DFT results

According to r²SCAN, the (101) surface of Pt2Ni3Al5 in P4/mmm (11.6 Å film) has a γ<sub>surf</sub> of 2.19 J/m^2.

At the GGA-PBEsol level, the (1 1 0) cubic CsInBr<sub>3</sub> surface in Fm-3m, No. 225 (t<sub>film</sub> = 16.1 Å) shows a γ<sub>surf</sub> of 0.11 J/m^2.